## L12 Al3Zr(111) with one adsorbed H atom per cell, 116 Å² surface cell
r²SCAN results
mean length of the Al–H bonds joining the added atoms to the substrate: 1.92 Å
mean length of the Zr–H bonds joining the added atoms to the substrate: 2.05 Å

## fluorite AuAl2(110) with one adsorbed H atom per cell, 153 Å² surface cell
r²SCAN results
remark: the bare face reconstructs in this cell
mean length of the Al–H bonds joining the added atoms to the substrate: 1.79 Å